Calculated properties

Compound & Space group & System & Method & Remark & Result \\
\hline
ordered Mg₀.₂₅Hg₀.₇₅S & P-43m, cubic & V_Hg defect, in the growth limit that most favours this defect & r2SCAN+rVV10 with HSE06 band edges & further charges may be stable & formation energy (charge +4, Fermi level at VBM) 0.08 eV; formation energy (charge +3, Fermi level at VBM) 0.47 eV; formation energy (charge +2, Fermi level at VBM) 0.65 eV; formation energy (charge 0, Fermi level at VBM) 1.90 eV; formation energy (charge -2, Fermi level at VBM) 3.36 eV \\
AsBO₃Sr₃ & P6₃/mmc, hexagonal & (0001)-oriented surface, a half-occupied layer of As termination above Sr, from the bulk band edges & r2SCAN meta-GGA & - & valence band maximum below the vacuum level 5.58 eV \\
ordered Hg₀.₂₅Zn₀.₇₅Te & Pmn2₁, orthorhombic & Li_Hg defect, in the growth limit that most favours this defect & r2SCAN+rVV10 with HSE06 band edges & - & formation energy (charge 0, Fermi level at VBM) 0.66 eV; formation energy (charge -1, Fermi level at VBM) 0.70 eV \\
ordered Sr₀.₂Ca₀.₈O & C2/m, monoclinic & N_O defect, 2c (0, 0, 0.5) & r2SCAN with HSE06 band edges & - & 300 K emission peak width (FWHM) for capture of a CBM electron by the 0 charge state 0.58 eV \\
InS & R-3m, rhombohedral & - & r2SCAN+rVV10 & - & E_exfol 15.7 meV/Å^2; energy per atom required to isolate a layer from the bulk 51 meV/atom; ionisation energy I of the free-standing layer 6.65 eV; monolayer EA 4.43 eV \\
YMg4Cu & Cmmm & (110) surface, ending in Mg over Mg, Mg, Mg and Mg & r2SCAN meta-GGA & - & electron work function 3.47 eV \\
AlIn₂Sb₃ & I-4m2, tetragonal & C_Sb defect, 4f position, fractional coordinates 0, 0.5, 0.58 & HSE06 hybrid DFT & - & (0/1−) acceptor level above the valence band 0.02 eV; (0/1−) acceptor level below the conduction band 0.91 eV \\
normal spinel Mg₂O₄Ti & - & Hᵢ defect, in the growth limit that most favours this defect & r2SCAN with HSE06 band edges & - & formation energy (charge +1, Fermi level at VBM) -1.76 eV; formation energy (charge 0, Fermi level at VBM) 3.03 eV; formation energy (charge -1, Fermi level at VBM) 6.84 eV \\
C₈H₁₂Cu₂O₈P₂ & P2₁/c, monoclinic & (001)-oriented surface, H (out of H₂P) termination above H (out of HO), HO, a half-occupied layer of C, O (out of HO), HP (out of H₂P) and CH & r2SCAN+rVV10 & - & surface energy per unit area 0.50 J/m^2 \\
NASICON-type As₃Hf₂NaO₁₂ & - & Hᵢ defect & r2SCAN with HSE06 band edges & - & (1+/1−) transition level above the valence band 3.60 eV; (1+/1−) transition level below the conduction band 2.60 eV \\
ordered AgTe₀.₅S₁.₅ & Cc, monoclinic & V_S defect, at (0.26, 0.46, 0.68), Wyckoff 4a & r2SCAN with HSE06 band edges & further charges may be stable & zero-phonon energy for electron capture at a centre of charge +2 1.62 eV; structural relaxation energy after a defect of charge +2 captures an electron 0.20 eV; mean phonon energy of the q → q − 1 electron-capture transition with q = +2 33 meV; classical NMP barrier (e⁻ capture, initial charge state +2) 2.49 eV; emission peak energy for radiative electron capture in charge state +2 1.41 eV; 300 K emission peak width (FWHM) for capture of a CBM electron by the +2 charge state 0.26 eV \\
monoclinic O₂Zr & P2₁/c, monoclinic & Ge_Zr–Sc_Zr pair & r2SCAN meta-GGA & - & binding energy of the complex (positive = bound) for (Ge_Zr–Sc_Zr) (q = 0) from Ge_Zr (q = 0) + Sc_Zr (q = 0) 0.33 eV; binding energy of the complex (positive = bound) for (Ge_Zr–Sc_Zr) (q = -1) from Ge_Zr (q = 0) + Sc_Zr (q = -1) 0.08 eV; binding energy of the complex (positive = bound) for (Ge_Zr–Sc_Zr) (q = -3) from Ge_Zr (q = -2) + Sc_Zr (q = -1) -0.19 eV \\